Computed values

Task: estimate the PBEsol ΔSCF on r²SCAN+rVV10 geometries result for a surface Si atom (bonded to H and 2 Si, and to Cl of the adsorbate; 0.1 Å above the adsorbate-free surface's top heavy atom) beside adsorbed atomic Cl on H–Si(100)(2×1) with one Si–H bond per dimer atom (coverage 0.85 × 10¹⁴ cm⁻²) (remark: its lab check passed, but had no case like this; a bond of the surface opens).
Answer: Si 2p3/2 core ionization energy (relative to the vacuum level of the surface with no adsorbate, calibrated using one experimental peak) 105.06 eV and Si 2p3/2 relative binding energy (substrate line set to zero) 1.07 eV

Task: estimate the HSE06 ΔSCF on r²SCAN+rVV10 geometries result for a surface Si atom (bonded to 3 N, and to Cl of the adsorbate; 0.3 Å below the adsorbate-free surface's top heavy atom; Si-N 1.70 to 1.76 Å, Si-adsorbate Cl 2.08 Å; one of 2 alike) beside intact adsorbed Si2Cl6 on bare β-Si3N4(0001) (coverage 0.67 per nm²) (remark: its lab check passed, but had no case like this; the surface is metastable, as it has a lower form; partly dissociated, with a bond stretched by over 18%; at best metastable, as a reacted form is lower).
Answer: Si 2p3/2 core ionization energy (relative to the vacuum level of the surface with no adsorbate, calibrated using one experimental peak) 107.89 eV and Si 2p3/2 relative binding energy (substrate line set to zero) 1.08 eV

Q: What does r²SCAN ΔSCF on r²SCAN+rVV10 geometries give for a surface Si atom (bonded to F and 3 O, and to N of the adsorbate; 1.3 Å below the adsorbate-free surface's top heavy atom) beside intact adsorbed N2H4 on α-cristobalite SiO2(101) with 4.9 F per nm² (coverage 0.61 per nm²) (remark: its lab check passed, but had no case like this)?
A: The Si 2p3/2 core ionization energy (relative to the vacuum level of the surface with no adsorbate, calibrated using one experimental peak) is 109.90 eV, the Si 2p3/2 relative binding energy (substrate line set to zero) is 0.12 eV, the initial-state contribution to the Si 2p3/2 core-level shift relative to the substrate peak is 0.16 eV and the relaxation contribution to the Si 2p3/2 chemical shift with respect to the substrate peak is -0.04 eV.

Q: What does PBEsol ΔSCF on r²SCAN+rVV10 geometries give for a surface Si atom (bonded to Cl, Si and Ge, and to 2 F of the adsorbate; 1.7 Å below the adsorbate-free surface's top heavy atom) beside reacted XeF2 (split into Xe (with no bond to the surface), F (on Ge and Si) and F (on Si)) on Si0.5Ge0.5(100)-(2×1):Cl with one Cl per dimer atom (coverage 0.82 × 10¹⁴ cm⁻²) (remark: its lab check passed, but had no case like this; one random arrangement of the alloy; other products may be lower)?
A: The Si 2p3/2 core ionization energy (relative to the vacuum level of the surface with no adsorbate, calibrated using one experimental peak) is 107.47 eV and the Si 2p3/2 relative binding energy (substrate line set to zero) is 2.11 eV.

Q: What does r²SCAN ΔSCF on r²SCAN+rVV10 geometries give for a Si atom (bonded to H and 3 C) of intact adsorbed SiHMe3 on bare monoclinic-phase HfO2 (-111) substrate (coverage 0.76 × 10¹⁴ cm⁻²) (remark: its lab check passed, but had no case like this)?
A: The Si 2p3/2 core ionization energy (relative to the vacuum level of the surface with no adsorbate, calibrated using one experimental peak) is 106.03 eV.